First-principles data

## bare β-Si$_{3}$N$_{4}$ (10$\bar{1}$0) surface, surface N atom (bonded to 2 Si, and to Hf of the adsorbate; level with the adsorbate-free surface's top heavy atom; one of 2 alike) beside reacted HfCl4 (split into Cl2Hf (on N and Si) and 2 × Cl (on Si)), coverage 0.76 × 10¹⁴ cm⁻²
r2SCAN+rVV10 results
remark: other products may be lower
shortest bond length N-Si: 1.73 Å
longest bond length N-Si: 1.74 Å
bond length N-Hf (to the adsorbate): 2.01 Å

## bare Mo(110), N atom (in H6NSi3; bonded to 3 Si, and to Mo of the surface) of reacted trisilylamine (split into H7NSi3 (on Mo) and 2 × H (on Mo)), coverage 0.89 per nm²
r2SCAN+rVV10 results
remark: other products may be lower
shortest bond length N-Si: 1.79 Å
longest bond length N-Si: 1.81 Å
bond length N-Mo (to the surface): 2.29 Å
height above the adsorbate-free surface's top heavy atom: 2.3 Å

## bare a-InGaZnO$_{4}$ surface, N atom (in H8NSi3; bonded to 3 Si, and to Zn of the surface) of reacted trisilylamine (split into H8NSi3 (on O and Zn) and H (on Ga)), coverage 0.86 × 10¹⁴ cm⁻²
r2SCAN+rVV10 results
remark: one small patch, and a learned potential made the glass; other products may be lower
shortest bond length N-Si: 1.77 Å
longest bond length N-Si: 1.82 Å
bond length N-Zn (to the surface): 2.17 Å
height above the adsorbate-free surface's top heavy atom: 0.5 Å

## bare cubic TaN(100), distorted, N atom (in H4NSi2; bonded to 2 Si, and to Ta of the surface) of reacted trisilylamine (split into SiH2 (on N and Ta), 3 × H (on Ta) and H4NSi2 (on N and Ta)), coverage 0.65 per nm²
r2SCAN+rVV10 results
remark: the thin slab distorts; the surface is metastable, as it has a lower form; other products may be lower
shortest bond length N-Si: 1.68 Å
longest bond length N-Si: 1.71 Å
bond length N-Ta (to the surface): 2.13 Å
height above the adsorbate-free surface's top heavy atom: 1.5 Å

## dried amorphous SiO2, with strained, exposed Si and 1.4 free OH per nm², N atom (bonded to 3 Si, and to Si of the surface) of intact adsorbed trisilylamine, coverage 0.69 per nm²
r2SCAN+rVV10 results
remark: one small patch, and a learned potential made the glass; the surface is metastable, as it has a lower form; at best metastable, as a reacted form is lower
shortest bond length N-Si: 1.82 Å
longest bond length N-Si: 1.84 Å
bond length N-Si (to the surface): 1.90 Å
height above the adsorbate-free surface's top heavy atom: 0.3 Å

## bare (010) surface of NiSi (space group Pnma, b < a and b < c), N atom (bonded to 2 Si and 2 Ni of the surface) of reacted NO (split into N (on Ni and Si) and O (on Si)), coverage 0.89 × 10¹⁴ cm⁻²
r2SCAN+rVV10 results
remark: the thin slab distorts; the surface is metastable, as it has a lower form; other products may be lower
shortest bond length N-Si (to the surface): 1.73 Å
longest bond length N-Si (to the surface): 1.76 Å
shortest bond length N-Ni (to the surface): 1.98 Å
longest bond length N-Ni (to the surface): 2.24 Å
height above the adsorbate-free surface's top heavy atom: 0.5 Å